Computed values

With PBE, we obtain for the (110) surface of BeTe (F-43m) (17.8 Å film) an electron affinity (EA) of 3.6 eV. Calculations on a (001) film of AgCuSn (about 13 Å thick, with In for the outermost Sn) with PBEsol yield a mean nearest-neighbour distance of 2.687 Å, a thickness d from the bottommost to the topmost atom of 11.21 Å and a distance from a substituted site to the nearest host atom in the film of 2.845 Å. Calculations on a neutral vacant Ge site (Va_{Ge}) (next to 3 Ge and 1 Si) in triclinic Ge3Si (P-1, #2) (supercell of 32 atoms, under silicon-rich conditions) with PBEsol yield an E_f of 2.7 eV. With PBE, we obtain for the (11-20) face of rhombohedral MnCrTe2 (R3m, #160) (8.9 Å thick film) a magnetic moment of 2.0 Bohr magnetons per atom. Calculations on the (11-20) surface of GaBP2 (P3m1) (8.8 Å film) with PBE+D3(BJ) yield an electron affinity (EA) of 4.3 eV. With HSE06@PBE, we obtain for Ca2NH (P-3m1) a calculated smallest direct gap of 3.002 eV. Calculations on Ni substituting for Mn in Mn (Fm-3m) (1 in 27) with WC (remark: doubtful: it includes the strain energy of another functional's geometry) yield an energy of substitution of 0.0 eV. Calculations on the (11-20) face of rhombohedral InBP2 (R3m, #160) (5.5 Å thick film) with RPBE yield an E_vac − EF of 3.9 eV. Calculations on a neutral Si vacancy in willemite-II Si3N4 (I-43d) (28-atom cell, Si-rich) with PBE yield an E_f of 10.1 eV. Calculations on BSb (F-43m) with LDA yield a calculated largest gap near EF of 0.755 eV and a calculated energy of the lowest unoccupied state relative to the highest occupied state of 0.755 eV. With vdW-DF2, we obtain for monoclinic Sn2Zn3MgSi2N8 (C2, #5) (remark: doubtful: it includes the strain energy of another functional's geometry) a ΔH_mix relative to Mg2SnSiN4 (I-4) and Zn2SnSiN4 (I-4) of -2.696 meV per atom. Calculations on tetragonal ScBSe3 (I-4m2, #119) with PBEsol yield a N(E) within ~0.2 eV of EF of 0.314 states/eV per atom. With PBE, we obtain for a neutral vacant N site (Va_{N}) in trigonal MoHfN2 (P3m1, #156) (36-atom supercell, elemental reference states) (remark: doubtful: it includes the strain energy of another functional's geometry) an E_f of 0.6 eV. Calculations on the (11-20) surface of GaAlNP (P3m1) (5.3 Å film) with PBE yield an electron affinity (EA) of 4.4 eV. Calculations on a Ta-for-Mo substitution (Ta_{Mo}) in alpha-MoSi2 (20% Ta-doped) with PBEsol yield a N(E) within ~0.4 eV of EF of 0.230 states/eV per atom. With PET-OMat-S (machine-learned potential), we obtain for monoclinic Cu2NiCo (Cm, #8) a formation enthalpy of 0.1 eV/atom.